Calculated properties

In6P5As (Cm) by GFN1-xTB (tight binding) => volume 27.8 Å³ per atom
Ge2ZrTiO8 (P2), +0.75% biaxial strain in the (001) plane by GGA-PBE => volume 12.1 Å³ per atom